CuAgAl<sub>12</sub> (C2/m, monoclinic) was studied in r²SCAN (remark: doubtful: it includes the strain energy of another functional's geometry), where its energy of mixing from AgAl6 and CuAl6 in the R-3m structure equals 5.781 meV/atom. Within r2SCAN+SOC, Ir<sub>3</sub>Cu<sub>4</sub>Al<sub>3</sub> (P2/m, monoclinic) (remark: doubtful: it includes the strain energy of another functional's geometry) is found to have a formation energy of -0.27 eV per atom. Within HSE06, HfTiSi(10-10) surface (P-62m, hexagonal) (12.0-Å-thick slab) is found to have a computed band gap of 0.00 eV. Pt substituting for Zn in Zn2SiO4 (I-42d) (1 in 8) was studied in PET-OMat-S (machine-learned potential), where its substitution energy equals 5.32 eV. CsCl-type NpTe(110) surface (10.4-Å-thick slab) was studied in PBEsol, where its mean distance to the nearest neighbour equals 3.156 Å, its distance between the film's outermost nuclei equals 8.198 Å and its shortest distance between two atoms equals 3.095 Å. Within MACE-MPA-0 (machine-learned potential), SrZnC2O6 (R-3) is found to have a shear modulus (Hill average) of 28.63 GPa, a Young's modulus (Hill average) of 77.04 GPa, an elastic constant C11 of 155.7 GPa, an elastic constant C12 of 75.91 GPa, an elastic constant C13 of 54.78 GPa and an elastic constant C33 of 95.94 GPa. CaMg<sub>3</sub>Zn (P2<sub>1</sub>/m, monoclinic) was studied in PET-MAD-S 1.6 (machine-learned potential), where its formation energy equals -0.14 eV per atom. Within PBEsol, a Pt<sub>Pd</sub><sup>×</sup> center in Sc<sub>4</sub>RhPt<sub>2</sub>Pd (R-3m, rhombohedral) (32 atoms per supercell) is found to have a density of states within about 0.4 eV of the Fermi level of 0.621 states/eV per atom. A N<sub>S</sub> center in BaIn<sub>2</sub>S<sub>2</sub>Se<sub>2</sub> (Cccm, orthorhombic) (site fraction 1/8) was studied in MACE-MPA-0+D3(BJ) (machine-learned potential), where its substitution energy equals 3.14 eV. Within PBEsol, Ti<sub>2</sub>CSb(11-20) surface (R-3m, rhombohedral) (8.0-Å-thick slab) is found to have a work function of 3.98 eV. CdZn<sub>2</sub>Te<sub>3</sub>(100) surface (Cmc2<sub>1</sub>, orthorhombic) (6.6-Å-thick slab) was studied in r²SCAN, where its surface energy equals 0.27 J/m². The (110) surface of GeTe2 (I-42d) (12.4 Å film) was studied in HSE12, where its computed smallest direct gap equals 0.963 eV. Within r2SCAN+SOC, a Se<sub>Pt</sub><sup>×</sup> center (site 2 of 5) in Pt<sub>5</sub>S<sub>2</sub>Se<sub>3</sub>Te<sub>5</sub> (P3m1, trigonal) (60-atom supercell, elemental reference states) (remark: doubtful: it includes the strain energy of another functional's geometry) is found to have a formation energy of 1.94 eV. A Gd<sub>La</sub> center in La<sub>2</sub>ZnGe (Fm-3m, cubic) (site fraction 1/16) was studied in HSE06, where its substitution energy equals 0.23 eV. Within optPBE-vdW, Si at the Al position in Mo5RuAgAl (No. 25) (1 in 4) is found to have a density of states within about 0.4 eV of the Fermi level of 0.637 states/eV per atom. An Ag<sub>Ir</sub> center in Zr<sub>3</sub>IrRhAuZn<sub>3</sub> (P3, trigonal) (site fraction 1/6) was studied in r2SCAN+rVV10, where its density of states within about 0.4 eV of the Fermi level equals 0.590 states/eV per atom.